First-principles data

Compound; System; Theory; Remark; Result
interstitial H near the interface of SiO2 on Si0.75Ge0.25(110) strained to Si; 5.2 Å into the amorphous SiO2 from interface 2, bonded to 1 O at charge +1, bonded to 1 Si at charge -1; HISS; "one site in one model; a metastable level in HSE06; its depth differs with its charge; the same calculation in HSE06 missed its lab check"; (0/-1) charge transition level above the VBM of Si0.75Ge0.25 0.68 eV
P on Si's site with added H near the interface of HfO2/SiO2 on Si0.75Ge0.25(001) strained to Si; 3.1 Å into the Si0.75Ge0.25 from interface 1, the upper (001) face of Si0.75Ge0.25 against SiO2; TASK; "one site in one model; one charge is only metastable; the passivant doesn't stay bonded at the defect; the same calculation in HSE06 missed its lab check"; (+2/0) charge transition level above the VBM of Si0.75Ge0.25 -0.41 eV
Si vacancy near the interface of pseudomorphic Si0.75Ge0.25 on Si(001); Si0.75Ge0.25 side of interface 1, d = 7.6 Å, NN = 1 Ge + 3 Si; TASK; "one site in one model; the same calculation in HSE06 missed its lab check"; "(0/-1) charge transition level above the VBM of Si0.75Ge0.25 0.42 eV; (-1/-2) charge transition level above the VBM of Si0.75Ge0.25 0.57 eV"